DFT results

a free-standing Hf0.5Zr0.5O2 slab (parent phase: polar orthorhombic Pca21, orientation: (001), cation layers: 6) (polar axis c, Hf and Zr in alternate planes, at +1.5% biaxial strain, bare, faces named by its polarization as cut) was studied in r2SCAN+rVV10 (remark: this method missed its lab check; the film left that phase as it relaxed, and what it became depends on the search), where its change from the bulk in the spacing between cation layers 1 and 2 (counted from the polarization's positive face) equals 4.6 %, its change from the bulk in the spacing between cation layers 2 and 3 (counted from the polarization's positive face) equals 3.4 %, its change from the bulk in the spacing between cation layers 3 and 4 (counted from the polarization's positive face) equals 3.7 %, its change from the bulk in the spacing between cation layers 4 and 5 (counted from the polarization's positive face) equals 3.4 % and its change from the bulk in the spacing between cation layers 5 and 6 (counted from the polarization's positive face) equals 4.6 %.
a free-standing (210) slab of antipolar orthorhombic (Pbca) HfO2 with 3 cation layers (clean slab, indexed to a 10.0 × 5.2 × 5.0 Å bulk cell) was studied in r2SCAN+rVV10 (remark: this method missed its lab check; it may have no barrier to the lower form; only metastable), where its change from the bulk in the spacing between cation layers 1 and 2 (counted from the face with the higher vacuum level) equals 6.1 % and its change from the bulk in the spacing between cation layers 2 and 3 (counted from the face with the higher vacuum level) equals -16.6 %.